Computed values

## Al3Sc (space group Pm-3m), free-standing 3.07 nm thick (111) film, 13 atomic layers, with 3.5 O atoms/nm² adsorbed in an ordered layer on the top face
r²SCAN results
relaxed interlayer distance between layers 1 and 2 from the top: 2.455 Å
relaxed interlayer distance between layers 2 and 3 from the top: 2.381 Å
relaxed interlayer distance between layers 3 and 4 from the top: 2.365 Å

## Ti (space group P6_3/mmc), unsupported 5.1-nm-thick nanosheet with (0001) faces, made, 22-layer slab
r²SCAN results
remark: magnetic here, unlike the bulk, perhaps spuriously
relaxed interlayer distance between layers 1 and 2 from the top: 2.197 Å
relaxed interlayer distance between layers 2 and 3 from the top: 2.404 Å
relaxed interlayer distance between layers 3 and 4 from the top: 2.285 Å

## Al2 Cu1 (space group I4/mcm), unsupported 1.12-nm-thick nanosheet with (101) faces, made, 18 atomic layers thick, terminated on each side by Al 0.34 Å above the next Cu plane before relaxation, ordered top-side N adsorption at 4.3×10¹⁴ atoms/cm²
r²SCAN results
remark: partly reconstructed from the ideal cut
relaxed interlayer distance between layers 1 and 2 from the top: 0.265 Å
relaxed interlayer distance between layers 2 and 3 from the top: 0.151 Å
relaxed interlayer distance between layers 3 and 4 from the top: 1.418 Å

## Al1 Sc1 (space group Pm-3m), unsupported 0.48-nm-thick nanosheet with (110) faces, made, 2-layer slab
r²SCAN results
relaxed interlayer distance between layers 1 and 2 from the top: 2.417 Å

## TiSi2 (space group Cmcm), free-standing 2.93 nm thick (010) film, 21 atomic layers, both faces Si-terminated and cut 1.99 Å above the next Ti layer
r²SCAN results
relaxed interlayer distance between layers 1 and 2 from the top: 2.105 Å
relaxed interlayer distance between layers 2 and 3 from the top: 0.451 Å
relaxed interlayer distance between layers 3 and 4 from the top: 1.638 Å